First-principles data

- low-density a-InGaZnO4 model with ρ = 5.24 g·cm⁻³, O atom (bonded to 2 In and 1 Zn; 3.57 Å from the defect) at an O vacancy (charge 0; the missing O was bonded to 1 In, 1 Ga and 1 Zn; nearest metals In at 1.4 Å, Ga at 1.4 Å, Zn at 2.6 Å, Zn at 3.4 Å and Zn at 3.5 Å): DFT (r2SCAN) (remark: not checked against measurements; a learned potential made the glass; with the core hole its sign may differ) initial-state O 1s binding-energy shift (relative to its element's mean in the defect-free film) -0.76 eV, initial-state O 1s binding-energy shift (relative to the same atom without the defect) 0.09 eV
- SiMe3F adsorbed on α-cristobalite SiO2(101) with 4.9 single silanols per nm², coverage 0.61 per nm², intact: rev-vdW-DF2//r²SCAN+rVV10 (remark: the same calculation in r2SCAN+rVV10 missed its lab check) adsorption energy (negative if bound) -0.51 eV